Calculated properties

formula	space group	case	theory	remark	result
tetragonal YRh2Sn	I4/mmm	Sn-site Al (Al_Sn), site fraction 1/8	r2SCAN meta-GGA	-	lattice constant a 4.500 Å; lattice constant c 7.043 Å; mean distance from the doped site to its 14 nearest neighbours 3.006 Å; change in volume per atom -0.938 %
monoclinic In6P2As3Sb	C2	P-site Ge (Ge_P) (site 1 of 2), site fraction 1/6	HSE06 hybrid DFT	doubtful: it includes the strain energy of another functional's geometry	substitution energy 1.48 eV
tetragonal Hf4TiN4 (001) surface	I4/m	6.8 Å thick film	r2SCAN meta-GGA	-	density of states within about 0.2 eV of the Fermi level 0.385 states/eV per atom
tetragonal BaZnAlSi2	I-4m2	neutral Al vacancy (V_Al), cell size N_atoms = 25	r2SCAN meta-GGA	-	density of states within about 0.4 eV of the Fermi level 0.285 states/eV per atom
orthorhombic K2Ni3S4 (010) surface	Fddd	5.0 Å thick film	DFT (PBEsol)	-	net moment 0.22 μB/atom
monoclinic Ti5Nb3C4	Cm	neutral Nb vacancy (V_Nb) (site 2 of 2), 24-atom cell, chemical potentials of the pure elements	MACE-MPA-0 (machine-learned potential)	-	defect formation energy 3.79 eV
orthorhombic Sc3P	Pnma	-	r2SCAN meta-GGA	-	density of states within about 0.4 eV of the Fermi level 0.902 states/eV per atom
orthorhombic La2AgCu3As4	C222	As-site Zn (Zn_As) (site 2 of 3), site fraction 1/12	HSE06 hybrid DFT	-	density of states within about 0.4 eV of the Fermi level 0.143 states/eV per atom
tetragonal CaRuIrSi2 (100) surface	I-4m2	4.1 Å thick film	HSE06 hybrid DFT	-	density of states within about 0.2 eV of the Fermi level 0.523 states/eV per atom
monoclinic SrYAgSe3	C2/m	neutral native Se interstitial (Se_i), 36-atom cell, chemical potentials of the pure elements	WC	doubtful: it includes the strain energy of another functional's geometry	defect formation energy 0.18 eV
trigonal Mg6IrPd2	P-3m1	-	SevenNet-l3i5 (machine-learned potential)	without LO-TO splitting	top optical phonon 305 cm-1
tetragonal Cs2MnF5	P4/mmm	-	HSE03	not the ground state	calculated gap between filled and empty levels 3.017 eV; largest spin moment on one atom 3.477 μB
Ba2CaTaO6	C2/m	-	OFR2	-	density of states within about 0.4 eV of the Fermi level 0.882 states/eV per atom
ordered HfS1.6Se0.4	-	neutral Hf vacancy (V_Hf) (next to 4 S and 2 Se) in a sheet, cell size N_atoms = 30	r2SCAN+D3(BJ)	doubtful: the moment doesn't fit the electron count, so bands are partly filled on this k-mesh	net spin moment of the cell 0.669 μB; largest spin moment on one atom 0.397 μB
ScAl2Si	P4/mmm	-	HISS	-	density of states within about 0.4 eV of the Fermi level 0.307 states/eV per atom
trigonal Hf4ZrS9Te	P3m1	neutral Hf vacancy (V_Hf) (site 1 of 4), cell size N_atoms = 45	HSE06+D3(BJ)	-	density of states within about 0.4 eV of the Fermi level 0.038 states/eV per atom
hexagonal LaRhGa	P6_3/mmc	-	DFT (PBEsol)	-	volume 21.4 Å³/atom
tetragonal La5RuTe4 (001) surface	I4/m	6.4 Å thick film	r2SCAN+SOC	-	work function 3.06 eV
SrBiO3	C2/c	As substituting for Bi (site 2 of 2), 1 in 8	TM	-	calculated widest gap near the Fermi level 0.750 eV; calculated gap between filled and empty levels 0.750 eV
rhombohedral SrZrN2	R-3m	neutral Zr antisite on the Sr site (Zr_Sr), 52-atom cell, chemical potentials of the pure elements	HSE06 hybrid DFT	doubtful: it includes the strain energy of another functional's geometry	defect formation energy -1.11 eV
chalcopyrite copper indium telluride	-	In-site Mo (Mo_In), site fraction 1/8	r2SCAN+rVV10	-	substitution energy 2.69 eV
monoclinic MgCd3S3Se (010) surface	Cm	10.3 Å thick film	MS1	-	electron affinity 3.82 eV
Cs3AgF4	Immm	(100) surface, 8.1 Å film	WC	-	calculated band gap 2.23 eV
orthorhombic Ca2YAu3	Cmmm	neutral Y antisite on the Ca site (Y_Ca), cell size N_atoms = 24	r2SCAN meta-GGA	doubtful: the result may have an error that comes from the set-up or the analysis	mean outward shift of the defect site's first shell of neighbours -0.039 Å